* ScCo<sub>2</sub>Al [No. 51]: r²SCAN L* 80, CIELAB a* (+ red, − green) -1, CIELAB b* 1, colour coordinate C* (CIELAB) 1
* Li<sub>4</sub>ZnAl<sub>3</sub> [No. 115]: r²SCAN reflectance (λ = 450 nm) 60 %, reflectance (λ = 550 nm) 53 %, reflectance (λ = 633 nm) 47 %, reflectance (λ = 650 nm) 45 %
* TlSe-type In<sub>0.5</sub>Ga<sub>0.5</sub>Te: r²SCAN+rVV10 ratio of bulk modulus to shear modulus 1.52, compressional wave velocity 2.79 km s⁻¹, shear wave velocity 1.65 km s⁻¹, average speed of sound 1.83 km s⁻¹, Debye temperature θ<sub>D</sub> 176 K, theoretical minimum κ<sub>L</sub> 0.35 W/(m·K)
* SmBiNi<sub>2</sub>O<sub>6</sub> [No. 146]: r²SCAN+U electron DOS effective mass 0.43 m₀, effective density of states for electrons at T = 300 K 7.1e+18 cm⁻³, gap to the next-higher conduction band in the same spin channel 2.97 eV, exchange splitting between the conduction band minima of the two spin channels 0.02 eV, hole effective mass m<sub>p</sub>* 6.0 m₀, m<sub>dh</sub>* 8.7 m₀